| formula | space group | method | interband ε2 (3 eV) | interband ε2 (5 eV) |
|---|---|---|---|---|
| CaPd3B | #11 | r2SCAN | 11 | 5.1 |